MnPd₂Sn (No. 225) by PBEsol+DMFT => maximum long-time d-shell magnetic moment in the paramagnetic phase 3.942 μ_B, largest instantaneous d-electron local moment 4.022 μ_B
Ta4Nb5 (P-3m1), Mn substituting for Ta (next to 8 Nb), 1 in 16 by HISS => DOS near EF (about ±0.4 eV) 1.041 states/eV per atom
MoCr (Cmmm), (010) surface, 6.4 Å film by LDA (remark: doubtful) => electron work function 4.70 eV
Y₈AuGe₅ (No. 82), point defect As_Ge (site 1 of 2), 1 in every 10 substituted by r²SCAN => substitutional energy -1.32 eV